DFT results

With DD-PBE0, we obtain for interstitial H in amorphous Al-Sn-Zn oxide (Al:Sn:Zn = 1:2:4) (Fermi level at the conduction band minimum, against ½H2) (remark: a learned potential made the glass; not checked against measurements; some of its traps are shallow in r2SCAN, and may ionise in a larger cell) a formation energy spread (1σ) over sites at charge -1 of 0.42 eV.
Calculations on an O atom (neighbours Ga at 1.83 Å (which has 4 O), Zn at 1.91 Å (4 O), Zn at 1.95 Å (4 O); 3.77 Å from the defect) at an O vacancy holding one H (charge -1; as H on metal; the missing O was bonded to 4 Zn; nearest metals Zn at 1.8 Å, Zn at 1.8 Å, Zn at 2.0 Å, Zn at 2.2 Å and Ga at 3.1 Å) in a-GaZnO (Ga:Zn = 1:2) with r2SCAN meta-GGA (remark: such values missed their lab check; a learned potential made the glass; it may ionize in a larger cell; metals trap two of the electrons, and in HSE06 such forms are almost never as stable as charge +1) yield a nuclear quadrupole coupling constant C_Q of ¹⁷O of 4.23 MHz and an asymmetry ηQ of the quadrupole coupling tensor of 0.81.
Calculations on Sc on the Hf site next to Nb on the Hf site in monoclinic hafnium oxide (charge -1, spin 1/2, about C1 symmetry, nucleus: O with 1 Nb at 2.04 Å and 2 Hf at 2.04 to 2.14 Å, 2.04 Å from the atom with the most spin) with r²SCAN on HSE06 geometries yield a ¹⁷O nuclear quadrupole coupling e²Qq/h of -1.35 MHz and a net spin within the atom's Voronoi cell of 0.029 electrons.
Calculations on the reaction MoH2Cp2* + H* → MoHCp2* + H2* on Mo(111) with optB88-vdW//rev-vdW-DF2 (remark: the same calculation in rev-vdW-DF2 missed its lab check; an adsorbate's ring lies on the surface, and has nearly left its metal; the barrier may be far too high, as the path may not begin at the reactant's lowest pose) yield an E_act vs. separately adsorbed reactants of 2.76 eV.